Simulation summary

| Formula | Symmetry | Method | Result |
|---|---|---|---|
| intermetallic ZrNbAu | P4/nmm, no. 129 | r²SCAN | average imaginary part of the interband relative permittivity (800–2500 nm) 30 |
| Cs3NpCl6 | C2/m | r²SCAN+rVV10 | mean atomic volume 38.5 Å3/atom |